crystal, space group, system, theory, result
triclinic scandium zinc aluminum germanide (Sc3ZnAl7Ge), P-1, (2-21) facet, DFT-r2SCAN, work function φ 4.28 eV
LaPrNiN2, Pnma, -, DFT-r2SCAN, K_0 124 GPa